* single-silanol α-cristobalite SiO2(101) (4.9 nm⁻²) dosed with 2.5 nm⁻² HF, one impact of a neutral 50 eV Ar atom, normally incident, aimed 1.30 Å from O at depth 1.1 Å and 0.26 Å from Si at depth 2.1 Å, substrate temperature 0 K, depths relative to the highest substrate atom, negative above it: r2SCAN molecular dynamics (remark: one trajectory, not a mean) E_kin,proj(t = 26.2 fs) 35.60 eV, E_kin,proj(t = 32.1 fs) 10.23 eV, E_kin,proj(t = 50.3 fs) 2.30 eV, E_kin,proj(t = 128.3 fs) 1.09 eV, E_kin,proj(t = 208.8 fs) 1.10 eV, E_kin,proj(t = 262.2 fs) 1.08 eV